Calculations on the reactant complex of the gas-phase oxidative addition Rh(C2H4)Cp + HI → RhH(C2H4)CpI (singlet) with r²SCAN-D4//ωB97X-D3(BJ) (remark: not checked against measurements) yield a relative enthalpy ΔH at 298 K (isolated reactants taken as zero) of -78.7 kJ/mol.

With HSE06 on r²SCAN geometries, we obtain for Ru_i in amorphous Al2SiO5 (charge +1, mean over cells) (remark: not checked against measurements; a learned potential made the glass) a migration barrier over 10 Å from the lowest-energy site of 1.90 eV.

With ωB97M-V/SMD//B3LYP-D4, we obtain for the first transition state in the aqueous cleavage of the Ga-O bond of Ga(OH)2(H2O)-OSi(OH)3 (a cluster model of a silicate of Ga) by F⁻ (3 further explicit waters, etchant at 1 mol/L, a path on which the metal first binds the new group; at this point: Ga-F forms) a Wiberg bond index (WBI) for the Ga-O bond to the departing group of 0.62, an intrinsic atomic orbital partial charge on the central gallium atom of 1.33 e, an IAO charge on the leaving O of -1.03 e and a Ga-F WBO (bond being formed) of 0.11.

Calculations on H in an interstitial position paired with a Si vacancy in sinoite (disilicon dinitride oxide) (charge -2, spin 1/2, about C1 symmetry, nucleus: H with 1 O at 1.01 Å, part of the defect, 2.55 Å from the atom with the most spin) with PBEsol on HSE06 geometries yield an A_iso(¹H) of -0.12 MHz, a T(¹H) (A∥ = A_iso + 2T) of 2.70 MHz and a Voronoi spin population of the atom of 0.003 electrons.

With scalar-relativistic r²SCAN, we obtain for an isolated pair of neutral Ni and Ba atoms (lowest electronic state found, spin-unrestricted) an expectation value of the S² operator with the atoms 0.7 Å apart of 2.00, an expectation value of the S² operator with the atoms 0.8 Å apart of 0.00, an expectation value of the S² operator with the atoms 0.9 Å apart of 0.00, an expectation value of the S² operator with the atoms 1 Å apart of 0.00, an expectation value of the S² operator with the atoms 1.1 Å apart of 0.00 and an expectation value of the S² operator with the atoms 1.2 Å apart of 0.00.

Calculations on the aqueous equilibrium [Pb(NH3)3(H2O)2]²⁺ + NH3 ⇌ [Pb(NH3)4(H2O)]²⁺ + H2O with r²SCAN-D4/SMD//B3LYP-D4 with no outer waters (remark: the same calculation in ωB97M-V/SMD missed its lab check; the method's mean absolute error on like measurements is 8.8 log units) yield a log10 of the stability constant at 25 °C of 0.7.

With rev-vdW-DF2, we obtain for Al(CH3CH(CH2)CH3)Br(ads) on Al3Ta(110) (Al-terminated) a shortest Al–Ta bond length between adsorbate and surface of 2.69 Å, a shortest bond from adsorbate Al to surface Al of 2.84 Å, a shortest Br–Al bond length between adsorbate and surface of 2.60 Å, a r(Al–Br) within the adsorbate of 2.52 Å, a r(Al–C) within the adsorbate of 1.99 Å and a maximum C-C bond length within the adsorbate of 1.54 Å.

Calculations on the fifth intermediate in the aqueous cleavage of the Si-N bond of Si(NH2)2F-NHSiH3 (a cluster model of silicon nitride) by water (helped by H3PO4) (3 further explicit waters, etchant at 1 mol/L, associative path; at this point: adduct) with B3LYP-D4/C-PCM yield a Si–N(leaving group) distance of 1.714 Å, a new Si–O bond length of 1.651 Å and an entering group–reaction centre–leaving group bond angle of 127 degrees.

Calculations on cobalt aluminide (Pm-3m) with DFT-r2SCAN (remark: run without spin, though r2SCAN would give the crystal moments) yield a unit-cell parameter a of 2.822 Å. Measurements on it find a = 2.86 Å (CsCl type).

With r²SCAN with a full core hole, we obtain for an O atom (neighbours Ga at 1.89 Å (which has 6 O), In at 2.11 Å (5 O), In at 2.26 Å (4 O); 2.88 Å from the defect) at an O vacancy (charge 0; the missing O was bonded to 2 In and 1 Ga; nearest metals Ga at 1.7 Å, In at 1.9 Å, In at 2.7 Å, In at 3.5 Å and In at 3.6 Å) in InGaZnO4 with an amorphous structure (remark: such values missed their lab check; a learned potential made the glass) a chemical shift of the O K absorption edge onset vs. the same atom with the defect absent of -0.57 eV and a shift of the intensity-weighted mean energy of the O K-edge absorption vs. the same atom with the defect absent of 0.08 eV.

Calculations on the gas-phase dissociative electron attachment e⁻ + CF3CH2OH → OCH2CF3⁻ + H (parent molecule: 2,2,2-trifluoroethanol) with CCSD(T)//ωB97X-D3(BJ) (remark: not checked against measurements) yield an Eth (thermochemical, 0 K) of 2.02 eV.

With optB88-vdW//rev-vdW-DF2, we obtain for the reaction TiF2* + H* → TiF* + HF* on Si/Ti-terminated Ti5Si3(0001) (remark: this method puts whole depositions too far uphill; the program warned about an electronic state) a ΔE of reaction with adsorbates at infinite separation of 3.15 eV.

Calculations on the elementary step CH3NC(CH2)NCH3* → CH3NCNCH3* + CH2* over the Si termination of CoSi2(111) covered by an additional 16.1 Si atoms per nm² (1.12 nm² cell) with optB88-vdW//rev-vdW-DF2 (remark: not checked against measurements) yield a ΔE of reaction with adsorbates at infinite separation of 1.11 eV.

With rev-vdW-DF2//r²SCAN+rVV10, we obtain for the reaction C3H8(g) → CH(CH3)2* + H* (dissociative adsorption; CH(CH3)2 goes to the Si atom and H to the C atom) at two bonded surface atoms (bare Si and bare C) on otherwise H-covered 4H-SiC(11-20) (1.07 nm² cell) (remark: r2SCAN+rVV10 missed its lab check on barriers; a lower path may exist) a barrier height referenced to the adsorbed state of 1.36 eV, a relative energy of the transition state (zero = separated reactants) of 0.97 eV, an activation energy for the back reaction of 3.21 eV and an overall kinetic barrier (largest cumulative energy climb between any state and a later one) of 1.36 eV.

With B2GP-PLYP-D3(BJ)//ωB97X-D3(BJ), we obtain for the gas-phase ion-pair formation e⁻ + SiH3(SMe) → SiH3⁺ + SMe⁻ + e⁻ (remark: not checked against measurements) an Eth (thermochemical, 0 K) of 9.81 eV.

Calculations on oxygen-deficient antipolar Pbca HfO2 with cation fractions of 6.25% La and 6.25% Sc compensated by vacancies at 3.12% of the oxygen positions (stress-free, one quasi-random Hf28La2Sc2O62 cell) with HSE06 on r²SCAN+rVV10 geometries (remark: not checked against measurements) yield a highest occupied state relative to that of the ferroelectric Pca2_1 phase (anion alignment) of -0.09 eV and a CBO with respect to the polar Pca21 phase, aligned at the anions of 0.04 eV.

Calculations on the reaction [C4H9S]* + MoCl5 → Cl* + [C4H9S]MoCl4 at a full inhibitor layer of butanethiol (bound by BuSH + OH* → C4H9S* + H2O; 3.0 per nm²) on hydroxylated (-111) surface of monoclinic ZrO2, with 4.5 bridging OH groups per nm² (1.33 nm² cell) with HSE06-D3(BJ)//r²SCAN+rVV10 (remark: not checked against measurements; in the adsorbed product the ligand only bridges to the surface) yield a reaction energy before product desorption, relative to the separated reactants of -2.45 eV.

Calculations on the reaction HfCp(NMe2)3 → Hf(C5H5)(NMe2)2* + NMe2* (HfCp(NMe2)3 = (cyclopentadienyl)tris(dimethylamido)hafnium) at a full inhibitor layer of trichloro(propyl)silane (bound by Si(nPr)Cl3 → SiC3H7Cl2* + Cl*; 2.0 per nm²) on bare Cu(111) slab (1.48 nm² cell) with r²SCAN+rVV10 (remark: not checked against measurements; a product has no bond to the surface, and might desorb; other bonds change too; the inhibitors move aside, over an unknown barrier) yield a reaction energy before product desorption, relative to the separated reactants of -0.29 eV.

With r²SCAN+rVV10, we obtain for a free-standing (101) film of 7 cation layers cut from polar orthorhombic (Pca21) HfO2 (polar axis c, bare) (remark: not checked against measurements; includes the effect of the field from its faces' net charge; it may have no barrier to the lower form; only metastable) an excess stress per surface in the direction of the 5.01 Å cell edge (positive values tensile) of -2.91 N/m, a half the slab's total excess 2D stress perpendicular to the 5.01 Å lattice vector (tensile positive) of 2.91 N/m and a magnitude of the excess shear force per unit length per face along the 5.01 Å cell edge of 0.09 N/m.

Calculations on the reaction Mo(PhEt)2 → C16H19Mo* + H* (by C-H scission; Mo(PhEt)2 = bis(ethylbenzene)molybdenum) at a full inhibitor layer of bis(dimethylamino)dimethylsilane (bound by SiMe2(NMe2)2 → SiC4H12N* + C2H6N*; 1.3 per nm²), less one molecule per cell, on bare W(110) slab (1.48 nm² cell, gas at 10 Pa) with transition-state theory on rev-vdW-DF2//r²SCAN+rVV10 (remark: not checked against measurements; a structure isn't fully relaxed; with estimated vibrations) yield a log10 γ (γ = reaction probability per collision) at 250 °C of 0.0.

With ωB97X-D3(BJ), we obtain for gaseous SeCl2 (name: selenium dichloride) a selenium–chlorine distance (centre to ligand) of 2.140 Å and an angle Cl-Se-Cl of 101 degrees.

Calculations on a two-atom system of uncharged Co and Y in free space (lowest electronic state found, relative to the separate atoms) with scalar-relativistic MP2 (remark: not checked against measurements; far from CCSD(T), as second order isn't enough) yield an interatomic potential at 1.2 Å of 29.15 eV, an interatomic potential at 1.8 Å of -7.594 eV and an interatomic potential at 2 Å of -7.044 eV.

With r²SCAN with half a core hole, we obtain for an O atom (neighbours Ga at 1.83 Å (which has 4 O), Ga at 1.97 Å (5 O), In at 2.15 Å (6 O)) in amorphous multicomponent oxide with In, Ga and Zn cations in a mole ratio of 4:2:3 (defect-free, quenched sample 1, 1 eV broadening, energy scale calibrated to ZnO's measured peak) (remark: not checked against measurements; a learned potential made the glass) an absolute height of the 1st of 2 peaks in the oxygen K-edge absorption spectrum of 0.92 Mb and an O K-edge XANES peak height (absolute cross section, 2nd of 2 peaks) of 1.00 Mb.

Calculations on decomposition of adsorbed Al(C2H5)3F to adsorbed Al(C2H5)2F and adsorbed C2H5 on Al/Ir-terminated IrAl(110) with rev-vdW-DF2 yield an Al–C distance in the transition state, breaking bond of 3.29 Å, an abs(ν_imag) at the TS, rigid slab of 212 cm^-1, a net QTAIM charge on the adsorbate in the transition state of -0.01 e and a zero-point energy contribution to the forward activation barrier of -0.09 eV.

Calculations on an In atom (neighbours O at 2.13, 2.13, 2.17, 2.23, 2.30 and 2.51 Å; nearest metal In at 3.16 Å; 5.2 Å from the defect) at an O vacancy (charge +1; the missing O was bonded to 4 In; nearest metals In at 2.0 Å, In at 2.4 Å, In at 2.6 Å, In at 2.6 Å and Zn at 3.3 Å) in amorphous In-Ga-Zn oxide (In:Ga:Zn = 5:1:3) with LAK on r²SCAN geometries (remark: not checked against measurements; a learned potential made the glass; it may ionize in a larger cell; the isotropic part lacks core polarization) yield an isotropic hyperfine interaction with the indium-115 nucleus of 97.0 MHz, an A_min(¹¹⁵In) (hyperfine principal value of smallest magnitude) of 95.0 MHz, a ¹¹⁵In A-tensor principal value (middle by absolute value) of 95.0 MHz and a largest-magnitude principal value of the ¹¹⁵In hyperfine tensor of 101 MHz.

Calculations on the reaction cyclo[CH2CH2CH2CHCH]* → cyclo[CH2CH2CHCHCH]* + H* on N-terminated ε-TaN(10-11) with r²SCAN+rVV10//rev-vdW-DF2 (remark: the same calculation in rev-vdW-DF2 missed its lab check) yield an Ea from the adsorbed reactant of 0.73 eV and an apparent activation energy relative to the gas-phase reactant of -1.61 eV.

With ωB97M-V//ωB97X-D3(BJ), we obtain for dissociative electron attachment to gas-phase Al2Cl6 yielding AlCl3⁻ + AlCl3 (remark: not checked against measurements) an Eth (thermochemical, 0 K) of 0.10 eV.

Calculations on an adlayer of atomic F on Al-terminated Al3Ti(110) (1.4 nm² cell) with rev-vdW-DF2 yield a Φ at 0.7 adsorbates per nm² of 4.34 eV and a q_Bader per adsorbate (average, 0.7 nm⁻²) of -0.99 e.

Calculations on tetragonal P42/nmc ZrO2 with Y and Ta substituting 3.12% and 3.12% of the cations, respectively (stress-free, one quasi-random Zr30YTaO64 cell) with DFT (LDA) (remark: not checked against measurements) yield a one third of the trace of the optical dielectric tensor of 5.58.

With LAK on r²SCAN geometries, we obtain for an O atom (bonded to 1 In and 2 Zn; 3.50 Å from the defect) at interstitial H (charge -1; as H on metal; nearest metals Zn at 1.7 Å, In at 2.0 Å, Zn at 2.5 Å, Ga at 3.1 Å and Zn at 3.1 Å) in amorphous In-Ga-Zn oxide (In:Ga:Zn = 1:1:2) (remark: such values missed their lab check; a learned potential made the glass; usually not the lowest form at this charge) an oxygen-17 quadrupolar coupling C_Q of 4.17 MHz.

With DFT-r2SCAN, we obtain for phosphorus at the coincidence-lattice interface of rhodium (111) with the nitrogen-terminated (0001) face of WC-type TaN (one solute atom per 1.00 nm², matched at 16:13 surface cells, rotated by 13.9°, TaN strained by 1.5% and 1.5%) (remark: not checked against measurements; an idealized interface, with no sites tried inside the TaN; the host has moments that may be an artifact; the fracture surfaces are metastable) a free-surface segregation energy of a solute from a substitutional site in bulk Rh to the Rh fracture surface (negative if bound) of -1.89 eV.

With scalar-relativistic r²SCAN, we obtain for an isolated pair of neutral Se and W atoms (lowest electronic state found, head-on collision, by centre-of-mass energy) (remark: not checked against measurements; lacks spin-orbit coupling, which matters here) a minimum internuclear distance at a collision energy of 1 eV of 1.774 Å, a minimum internuclear distance at a collision energy of 3 eV of 1.717 Å, a minimum internuclear distance at a collision energy of 10 eV of 1.591 Å, a minimum internuclear distance at a collision energy of 30 eV of 1.406 Å, a minimum internuclear distance at a collision energy of 100 eV of 1.149 Å and a minimum internuclear distance at a collision energy of 300 eV of 0.908 Å.